Computed values

| Formula | Space group | System | Functional | Remark | Result |
|---|---|---|---|---|---|
| monoclinic Ga₂O₃ | - | zinc–lithium defect pair (Zn_{Ga}–Liᵢ) | PBE0 | - | binding energy (positive if they attract) (Zn_Ga(+1) + Li_i(+1) → Zn_Ga–Li_i(+2)) 0.00 eV; binding energy (positive if they attract) (Zn_Ga(0) + Li_i(+1) → Zn_Ga–Li_i(+1)) 0.28 eV; binding energy (positive if they attract) (Zn_Ga(-1) + Li_i(+1) → Zn_Ga–Li_i(0)) 0.75 eV |
| monoclinic HfO2 | P21/c | F on O's site next to S on O's site | PBE0 | F_O–S_O(+7) is lower with its parts further apart; F_O–S_O(+7) may not be converged; the host may rearrange around S_O(+6); S_O(+6) may not be converged; a level of F_O–S_O may be missing | binding energy (positive if they attract) (F_O(+1) + S_O(+6) → F_O–S_O(+7)) -1.07 eV |